According to DFT (LDA), rhombohedral SnSb2Se2Te2 (space group R3m) has a ΔHf of -0.22 eV/atom.
According to RPBE, a β-SiC(110) slab (film thickness: 9.3 Å, termination: H) has a theoretical direct band gap of 2.102 eV. As measured, bulk SiC (3C, F-43m) has a smallest direct gap of 6.0 eV (298 K).
According to DFT-PBEsol, a trigonal YAlN2(11-20) slab (space group P3m1) (3.5 Å thick) has an E_surf of 1.00 J m⁻².
According to r²SCAN+SOC, Sb substituting for Ge (4-fold site) in Ge3C (space group C2/m) (16.7% Sb) has a DOS near EF (about ±0.4 eV) of 0.145 states/eV per atom.